W(NtBu)2(NMe2)2 adsorbed on bare Al(111), coverage 0.69 per nm², intact / vdW-DF2 / shortest bond from adsorbate N to surface Al: 2.06 Å